Ni substituting for Au (next to 7 In and 1 Sb) in Au3In4Sb2 in P3m1 (1 in 12) was studied in LDA, where its average DOS within approximately ±0.4 eV of the Fermi level equals 0.361 states/eV per atom.
the monoclinic BaAgBiTe₃(010) surface in #11 (9.0 Å film) was studied in r2SCAN+rVV10, where its theoretical minimum direct band gap equals 1.298 eV.
Within PET-OMat-S (machine-learned potential), BaCuAg2In in I4mm is found to have a second-order elastic constant C44 of 14.14 GPa, a highest phonon frequency at q = 0 for the cell used in the calculation of 147.9 cm⁻¹, a Hill-averaged Poisson ratio of 0.399, a vL (polycrystal) of 2.932 km/s, a polycrystalline shear wave velocity of 1.201 km/s and a Debye temperature from elastic constants of 138.3 K.
A neutral As vacancy (site 1 of 2) in B3N2As in P3m1 (48-atom cell) was studied in PBEsol, where its average DOS within approximately ±0.4 eV of the Fermi level equals 0.126 states/eV per atom.